Calculated properties

transition state of the gas-phase reaction Ru(C6H6) + Si(NH2)4 → RuH(NHSi(NH2)3)(C6H6), singlet path; second reactant: a molecular model of an amino group; surface modeled: silicon nitride
functional: ωB97X-D3(BJ)
remark: another of the model's groups binds in the highest saddle, which may lie too low
breaking H–N bond length: 1.32 angstrom
breaking-bond H-N MBO: 0.37
length of the developing ruthenium–hydrogen bond: 1.66 angstrom
Mayer bond order (MBO) of the Ru–H bond being formed: 0.58
length of the developing ruthenium–nitrogen bond: 2.19 angstrom
Mayer bond order (MBO) of the Ru–N bond being formed: 0.39

the transition state of the gas-phase reaction NH3 + SiH(NH2)3 → H2 + Si(NH2)4, singlet path; second reactant: a molecular model of a hydride on nitride; surface modeled: silicon nitride
functional: ωB97X-D3(BJ)
breaking H–N bond length: 1.20 angstrom
breaking-bond H-N MBO: 0.50
breaking Si–H bond length: 1.96 angstrom
breaking-bond Si-H MBO: 0.46
forming H–H bond length: 1.17 angstrom
Mayer bond order of the nascent H–H bond: 0.44

the gas-phase reaction NH3 + cyclo[OSiH2OSiH2] → NH2SiH2OSiH2OH, second reactant: a molecular model of a siloxane ring of two Si; surface modeled: silica
functional: ωB97X-D3(BJ)
interatomic distance of the former H–N bond in the product: 2.21 angstrom
BO_Mayer(H–N) of the broken bond in the product: 0.05
length of the newly formed H–O bond in the product: 0.97 angstrom
Mayer bond order (MBO) of the newly formed H–O bond in the product: 0.92
length of the newly formed Si–N bond in the product: 1.74 angstrom
Mayer bond order (MBO) of the newly formed Si–N bond in the product: 1.10

an intermediate of the gas-phase protolysis SiH3N(CH3)2 + HI → SiH3I + HN(CH3)2, singlet, whose only reacting bonds are the old Si-N and the new H-N
functional: ωB97X-D3(BJ)
r_H–N (bond formed during the reaction): 1.06 angstrom
bond order (Mayer) of the H–N bond formed on going from reactants to products: 0.79

the transition state of the gas-phase silylation Ti(N(CH3)2)2Cl2 + SiH4 → Ti(N(CH3)2)(SiH3)Cl2 + HN(CH3)2, singlet path
functional: ωB97X-D3(BJ)
length of the developing hydrogen–nitrogen bond: 1.37 angstrom
Mayer bond order (MBO) of the H–N bond being formed: 0.31

product complex of the gas-phase reaction Si(CH3)3(NHSi(CH3)3) + Si(NH2)(OSiH3)3 → Si(CH3)3(NHSi(OSiH3)3) + Si(CH3)3(NH2), singlet; second reactant: a molecular model of an amino group on oxide; surface modeled: silicon oxynitride
functional: ωB97X-D3(BJ)
r_H–N (bond formed during the reaction): 1.01 angstrom
bond order (Mayer) of the H–N bond formed on going from reactants to products: 0.94

transition state of the gas-phase reaction Hf(N(CH3)2)3Cp + Si(NH2)4 → Hf(NHSi(NH2)3)(N(CH3)2)2Cp + HN(CH3)2, singlet path; second reactant: a molecular model of an amino group; surface modeled: silicon nitride
functional: ωB97X-D3(BJ)
remark: another of the model's groups binds in the highest saddle, which may lie too low
length of the developing hydrogen–nitrogen bond: 1.38 angstrom
Mayer bond order (MBO) of the H–N bond being formed: 0.33

product complex of the gas-phase protolysis Mo(N(CH3)2)4 + HCl → Mo(N(CH3)2)3Cl + HN(CH3)2, singlet state
functional: ωB97X-D3(BJ)
r_H–N (bond formed during the reaction): 1.02 angstrom
bond order (Mayer) of the H–N bond formed on going from reactants to products: 0.93

reactant complex of the gas-phase silylation Cu(Me-amd) + SiH4 → Cu(SiH3) + HMe-amd, singlet; HMe-amd: N,N'-dimethylacetamidine, Me-amd: N,N'-dimethylacetamidinate
functional: ωB97X-D3(BJ)
r_H–N (bond formed during the reaction): 3.30 angstrom
bond order (Mayer) of the H–N bond formed on going from reactants to products: 0.00

transition state of the gas-phase silylation Ir(Me-amd)(CO)2 + SiH4 → Ir(SiH3)(CO)2 + HMe-amd, singlet path, step 1 of 2; HMe-amd: N,N'-dimethylacetamidine, Me-amd: N,N'-dimethylacetamidinate
functional: ωB97X-D3(BJ)
r_H–N (bond formed during the reaction): 2.53 angstrom
bond order (Mayer) of the H–N bond formed on going from reactants to products: 0.00

the reactant complex of the gas-phase addition WO2Cl2 + NH3 → W(NH2O)(OH)Cl2, singlet
functional: ωB97X-D3(BJ)
interatomic distance R(H-N) for the bond cleaved during the reaction: 1.02 angstrom
Mayer bond order of the reaction's scissile H–N bond: 0.96
r_H–O (bond formed during the reaction): 2.80 angstrom
bond order (Mayer) of the H–O bond formed on going from reactants to products: 0.00
r_N–O (bond formed during the reaction): 2.70 angstrom
bond order (Mayer) of the N–O bond formed on going from reactants to products: 0.00

gas-phase reaction C6H5NH2 + Si(O)(OSiH3)2 → Si(OH)(OSiH3)2(NHC6H5), second reactant: a molecular model of a silanone, which is an Si=O; surface modeled: silica
functional: ωB97X-D3(BJ)
interatomic distance of the former H–N bond in the product: 3.50 angstrom
BO_Mayer(H–N) of the broken bond in the product: 0.00
length of the newly formed H–O bond in the product: 0.96 angstrom
Mayer bond order (MBO) of the newly formed H–O bond in the product: 0.93
length of the newly formed Si–N bond in the product: 1.71 angstrom
Mayer bond order (MBO) of the newly formed Si–N bond in the product: 1.16